Simulation summary

We ran PBEsol+DMFT on Fe2SrBa3Se9 (space group No. 156) (at 3 GPa) (remark: not the ground state) and found that its largest lasting magnetic moment of any d shell in the paramagnetic regime is 2.675 Bohr magnetons and its largest equal-time local magnetic moment of any d shell is 2.889 Bohr magnetons.